Computed values

Within r2SCAN, the Ga4Ir5Ru(101) surface in P4/mmm (film 11.2 angstroms in thickness) is found to have a density of states within about 0.2 eV of the Fermi energy of 0.574 states/eV per atom.
A (10-10) slab of BiInO2 (approximately 9 Å thick, indexed in the ordered unit cell, with Sb on the outermost Bi sites) was studied in rev-vdW-DF2 (remark: doubtful), where its density of states within about 0.2 eV of the Fermi energy equals 0.221 states/eV per atom.
Within optB88-vdW, the Ga3Pd(100) surface in Cmcm (film 6.8 angstroms in thickness) (remark: doubtful) is found to have a density of states within about 0.2 eV of the Fermi energy of 0.292 states/eV per atom.
Within HSE06, the MoN2W2Zr(110) surface in P4mm (film 4.3 angstroms in thickness) (remark: doubtful) is found to have a density of states within about 0.2 eV of the Fermi energy of 0.632 states/eV per atom.